Calculated properties

PET-OMAD-S+D3(BJ) (machine-learned potential) run on Ba3Bi2Sb4 [C2/c, No. 15] (remark: without LO-TO splitting) finished: highest optical phonon frequency at Γ = 145 cm⁻¹
PET-OMat-S (machine-learned potential) run on ScTiFe2C [P4/mmm, No. 123] (remark: without LO-TO splitting) finished: highest optical phonon frequency at Γ = 671 cm⁻¹
GGA-PBEsol run on Cs2NpI6 [Fm-3m, No. 225] (remark: without LO-TO splitting) finished: highest optical phonon frequency at Γ = 152 cm⁻¹
MACE-MPA-0 (machine-learned potential) run on Ag2ZnSiSSe3 [Cm, No. 8] (remark: without LO-TO splitting) finished: highest optical phonon frequency at Γ = 428 cm⁻¹
MACE-MPA-0 (machine-learned potential) run on CoPt2Ni3GeSi5 [Pmm2, No. 25] (remark: without LO-TO splitting) finished: highest optical phonon frequency at Γ = 370 cm⁻¹
PET-OMat-S (machine-learned potential) run on Ni5Cu2Al7 [Cmmm, No. 65] (remark: without LO-TO splitting) finished: highest optical phonon frequency at Γ = 340 cm⁻¹
MACE-MPA-0 (machine-learned potential) run on TaTiCo6 [Pmm2, No. 25] (remark: without LO-TO splitting) finished: highest optical phonon frequency at Γ = 244 cm⁻¹
GGA-PBEsol run on ScPdLiAl [I-4m2, No. 119] (remark: without LO-TO splitting) finished: highest optical phonon frequency at Γ = 401 cm⁻¹
PET-OMat-S (machine-learned potential) run on LaZnGa [Imma, No. 74] (remark: without LO-TO splitting) finished: highest optical phonon frequency at Γ = 176 cm⁻¹
GFN1-xTB (tight binding) run on Ge4SiC [P3m1, No. 156] (remark: without LO-TO splitting) finished: highest optical phonon frequency at Γ = 480 cm⁻¹
PET-OMat-S (machine-learned potential) run on Mn5Mo2 [I4/mmm, No. 139] (remark: without LO-TO splitting) finished: highest optical phonon frequency at Γ = 243 cm⁻¹
rev-vdW-DF2 run on As2S2Se [R-3m, No. 166] (remark: without LO-TO splitting) finished: highest optical phonon frequency at Γ = 316 cm⁻¹
MACE-MPA-0 (machine-learned potential) run on HfMn3Zn8 [P3m1] (remark: without LO-TO splitting) finished: highest optical phonon frequency at Γ = 305 cm⁻¹
GGA-PBEsol run on V3Fe2Pt [P3m1] (remark: without LO-TO splitting) finished: highest optical phonon frequency at Γ = 296 cm⁻¹
PET-MAD-S 1.6+D3(BJ) (machine-learned potential) run on Sc2In2N3F3 [C2, No. 5] (remark: without LO-TO splitting) finished: highest optical phonon frequency at Γ = 675 cm⁻¹
BEEF-vdW run on TaRuCo2 [P4/mmm, No. 123], uniaxial [100] strain of +2.4% (remark: without LO-TO splitting) finished: highest optical phonon frequency at Γ = 233 cm⁻¹
PET-MAD-S 1.6 (machine-learned potential) run on KAg2AsCl6 [R-3, No. 148] (remark: without LO-TO splitting) finished: highest optical phonon frequency at Γ = 254 cm⁻¹
PET-MAD-S 1.6 (machine-learned potential) run on InAl4BN6 [Cm] (remark: without LO-TO splitting) finished: highest optical phonon frequency at Γ = 921 cm⁻¹
GGA-PBEsol run on HgAsP [R3m, No. 160] (remark: without LO-TO splitting) finished: highest optical phonon frequency at Γ = 414 cm⁻¹
SevenNet-0 (machine-learned potential) run on V8Al [Immm, No. 71] (remark: without LO-TO splitting) finished: highest optical phonon frequency at Γ = 272 cm⁻¹
PET-OMat-S+D3(BJ) (machine-learned potential) run on SrPtI6 [R-3m] (remark: without LO-TO splitting) finished: highest optical phonon frequency at Γ = 169 cm⁻¹
rigid-ion Morse (force field) run on CaMgSn2O6 [Pmn2_1, No. 31] (remark: without LO-TO splitting) finished: highest optical phonon frequency at Γ = 822 cm⁻¹
GGA-PBEsol run on CrOs3 [Pmmn] (remark: without LO-TO splitting) finished: highest optical phonon frequency at Γ = 269 cm⁻¹
HSE06 hybrid DFT run on TaWB [P4/mbm, No. 127] (remark: without LO-TO splitting) finished: highest optical phonon frequency at Γ = 595 cm⁻¹
PET-MAD-S 1.6 (machine-learned potential) run on Fr2AgF6 [Fm-3m, No. 225] (remark: without LO-TO splitting) finished: highest optical phonon frequency at Γ = 485 cm⁻¹
EAM (force field) run on Ag8Cu [P-3m1, No. 164] (remark: without LO-TO splitting) finished: highest optical phonon frequency at Γ = 199 cm⁻¹
MACE-MPA-0 (machine-learned potential) run on Ti8Rh [I4/mmm] (remark: without LO-TO splitting) finished: highest optical phonon frequency at Γ = 226 cm⁻¹
DFT-LDA run on PuGa [Pm-3m, No. 221] (remark: without LO-TO splitting) finished: highest optical phonon frequency at Γ = 153 cm⁻¹
SevenNet-0 (machine-learned potential) run on NbCoSi [P-62m, No. 189] (remark: doubtful: it relaxed to a cell whose proportions differ from the given one's by over 8%; without LO-TO splitting) finished: highest optical phonon frequency at Γ = 295 cm⁻¹
MACE-MPA-0 (machine-learned potential) run on Ti6Al2O [P-3m1, No. 164] (remark: without LO-TO splitting) finished: highest optical phonon frequency at Γ = 490 cm⁻¹
PET-OMat-S (machine-learned potential) run on La3BiSe2 [P-3m1, No. 164] (remark: without LO-TO splitting) finished: highest optical phonon frequency at Γ = 161 cm⁻¹
GGA-PBEsol run on Ba5Pt2Sn [I4/mcm, No. 140] (remark: without LO-TO splitting) finished: highest optical phonon frequency at Γ = 109 cm⁻¹